First-principles data

GGA-PBEsol predicts that Ca2BN2Cl in R-3m, #166 has a total magnetic moment per atom of 0.00 μ_B/atom. r²SCAN gives IrPtB2 in P-6m2, #187 a total magnetic moment per atom of 0.00 μ_B/atom.